Calculated properties

[r2SCAN meta-GGA] amorphous Ga-Zn-O with Ga:Zn = 5:1, Ga atom (bonded to 5 O; 2.77 Å from the defect) at an O vacancy holding two H (charge +2; as one H on metal and a hydroxyl; the missing O was bonded to 3 Ga; nearest metals Ga at 1.8 Å, Ga at 1.8 Å, Ga at 2.5 Å, Ga at 3.3 Å and Ga at 3.4 Å) (remark: not checked against measurements; a learned potential made the glass; without the cell's charged background, about 0.2 eV higher per unit of positive charge; with the core hole its sign may differ): initial-state Ga 1s core-level shift (CLS) from the mean Ga binding energy in the defect-free film = 0.20 eV, initial-state Ga 1s core-level binding energy shift relative to the same atom in the defect-free structure = 0.22 eV